DFT results

Task: estimate the HSE06 (relaxed in HSE06) result for a single O2 molecule in an interstitial position in amorphous InGaZnO4 (at a void-edge site hosting molecular O2 (S = 1) at q = 0, neither O coordinated to a metal) (remark: a learned potential made the glass; not checked against measurements, and a related check on crystals missed; one site in one model).
Answer: effective U of the defect 0.92 eV